With r2SCAN, we obtain for TaW3Ag (space group Cm) (uniaxial strain ∥ [001]: -1%) a lattice constant a of 13.41 Å, a lattice constant b of 4.594 Å, a lattice constant c of 2.690 Å, a density of 16.98 g/cm³, a mean distance to the nearest neighbour of 2.690 Å and a shortest distance from Ag to its first shell of neighbours of 2.690 Å. With r²SCAN+rVV10, we obtain for SnHfO3 (space group R-3) (biaxial ε∥ = +1.5%, (0001) plane) a lattice constant a of 5.445 Å, a lattice constant c of 19.96 Å, a density of 6.709 g/cm³, a mean distance to the nearest neighbour of 2.098 Å, a shortest distance from Sn to its first shell of neighbours of 2.172 Å and a longest distance from Sn to its first shell of neighbours of 2.172 Å. With PBE, we obtain for V13Fe8Al9 (space group R3m) a lattice constant a of 8.209 Å and a lattice constant c of 20.07 Å. Calculations on Nb2CN (space group P4/mmm) with PBEsol yield a lattice constant a of 3.121 Å, a lattice constant c of 4.411 Å, a density of 8.186 g/cm³, a mean distance to the nearest neighbour of 2.206 Å, a shortest distance from N to its first shell of neighbours of 2.206 Å and a longest distance from N to its first shell of neighbours of 2.207 Å.